Q: What does PBE give for silicon at the phosphorus position (site 3 of 3) in rhombohedral Al4In3P3As4 in R3m (1 out of 12) (remark: doubtful: it includes the strain energy of another functional's geometry)?
A: The substitution energy is 1.79 eV.

Q: What does PBEsol give for Ge substituting for P in Al4PSb3 in Pmm2 (under +2% of biaxial strain in the (001) plane, 1 in 4)?
A: The substitution energy is 1.33 eV.

Q: What does r2SCAN give for germanium at the gallium position in tetragonal GaTlTe2 in I4/mcm (1 out of 8)?
A: The substitution energy is 1.28 eV.

Q: What does SevenNet-l3i5 (machine-learned potential) give for Nb substituting for W in TaWCo6 in P4/mmm (1 in 4)?
A: The substitution energy is -0.49 eV.

Q: What does BLYP give for antimony at the tin position in α-PbO2-type SnO2 (1 out of 8) (remark: doubtful: it includes the strain energy of another functional's geometry)?
A: The substitution energy is 1.01 eV.

Task: estimate the PET-OMAD-S+D3(BJ) (machine-learned potential) result for Cl substituting for Se in Cd2SeTe in P3m1 (1 in 9).
Answer: substitution energy -0.10 eV

Task: estimate the LDA result for phosphorus at the oxygen position (site 4 of 6) in trigonal Zn5CdO6 in P3m1 (1 out of 18) (remark: doubtful: it includes the strain energy of another functional's geometry).
Answer: substitution energy 4.89 eV

Task: estimate the r2SCAN result for cobalt at the nickel position in cubic NiTe2 in Pa-3 (1 out of 8) (remark: doubtful).
Answer: substitution energy 0.24 eV

Q: What does LDA give for gold at the magnesium position in rhombohedral ordered Mg0.5Cd0.5Sn0.5Si0.5O3 in R3 (1 out of 4) (remark: doubtful: it includes the strain energy of another functional's geometry)?
A: The substitution energy is 8.23 eV.

Q: What does r2SCAN give for bismuth at the tellurium position in trigonal MoSTe in P-3m1 (1 out of 8) (remark: doubtful: it includes the strain energy of another functional's geometry)?
A: The substitution energy is 1.11 eV.

Task: estimate the SevenNet-0 (machine-learned potential) result for germanium at the gallium position (site 2 of 4) in monoclinic Ga7P6As in Cm (1 out of 14).
Answer: substitution energy 0.76 eV

Task: estimate the PBE result for tantalum at the molybdenum position in tetragonal ordered W0.5Mo0.5O3 in P4/nmm (1 out of 4).
Answer: substitution energy -1.40 eV

Q: What does optB88-vdW give for magnesium at the scandium position in trigonal Sc2Ge2S5 in P-3m1 (1 out of 8) (remark: doubtful: it includes the strain energy of another functional's geometry)?
A: The substitution energy is 2.61 eV.

Q: What does PBEsol give for zirconium at the lutetium position in B1 LuSe (1 out of 16) (remark: doubtful: it includes the strain energy of another functional's geometry)?
A: The substitution energy is 0.91 eV.

Task: estimate the PET-OMat-S+D3(BJ) (machine-learned potential) result for phosphorus at the selenium position (site 1 of 4) in trigonal PtSnS2Se2 in P3m1 (1 out of 12).
Answer: substitution energy 0.63 eV

Q: What does PBE give for bromine at the iodine position in B1 RbI (1 out of 16)?
A: The substitution energy is -0.40 eV.